Computed values

## wurtzite boron arsenide in P6<sub>3</sub>mc, +2% isotropic strain within the (0001) plane
CHGNet 0.3.0 (machine-learned potential) results
E<sub>strain</sub>: 5.890 meV/atom
average in-plane stress (tensile positive): 3.193 GPa

## Al<sub>2</sub>GaInO<sub>6</sub> in R3, under uniaxial strain of +2% in the [0001] direction, other dimensions fixed
PET-OMAD-S (machine-learned potential) results
E<sub>strain</sub>: 3.945 meV/atom
axial stress under uniaxial loading (tensile positive): 6.308 GPa

## AlInN<sub>2</sub> in R-3m, +1% isotropic strain within the (0001) plane
CHGNet 0.3.0+D3(BJ) (machine-learned potential) results
E<sub>strain</sub>: 2.071 meV/atom
average in-plane stress (tensile positive): 3.210 GPa

## MoW<sub>5</sub>N<sub>6</sub> in P-6m2, +1% isotropic strain within the (0001) plane
PET-OMat-S (machine-learned potential) results
E<sub>strain</sub>: 3.415 meV/atom
average in-plane stress (tensile positive): 5.197 GPa

## Sn<sub>2</sub>ZnCdO<sub>6</sub> in R3, +2% isotropic strain within the (10-10) plane
PBEsol results
E<sub>strain</sub>: 5.612 meV/atom
average in-plane stress (tensile positive): 3.715 GPa

## ZnCoOS in P3m1, -2.4% isotropic strain within the (0001) plane
MACE-MPA-0 (machine-learned potential) results
E<sub>strain</sub>: 6.435 meV/atom
average in-plane stress (tensile positive): -2.688 GPa

## vacancy-ordered double perovskite Rb2SnBr6 in Fm-3m, -0.5% biaxial strain in the (110) plane
PBE results
E<sub>strain</sub>: 0.124 meV/atom
average in-plane stress (tensile positive): -0.089 GPa

## Co<sub>4</sub>MoNb in F-43m, uniaxially strained by +2% along [111]
MACE-MPA-0 (machine-learned potential) results
E<sub>strain</sub>: 2.419 meV/atom
axial stress under uniaxial loading (tensile positive): 2.974 GPa

## gamma-Si3N4 in Fd-3m, -0.5% biaxial strain in the (001) plane
GFN1-xTB (tight binding) results
E<sub>strain</sub>: 0.735 meV/atom
average in-plane stress (tensile positive): -2.630 GPa

## PtSnTe<sub>4</sub>, ultrathin sheet, ε<sub>biax</sub> = +3.6% in plane
RPBE results
E<sub>strain</sub>: 23.61 meV/atom
average in-plane stress σ<sub>2D</sub> (+ tensile, − compressive): 1.988 N/m

## SnSi in F-43m, -4.5% isotropic strain within the (111) plane
PBEsol results
E<sub>strain</sub>: 52.47 meV/atom
average in-plane stress (tensile positive): -7.159 GPa

## CrPSe<sub>4</sub>, ultrathin sheet, ε<sub>biax</sub> = +2.4% in plane
PET-OMat-S (machine-learned potential) results
E<sub>strain</sub>: 7.233 meV/atom
average in-plane stress σ<sub>2D</sub> (+ tensile, − compressive): 1.230 N/m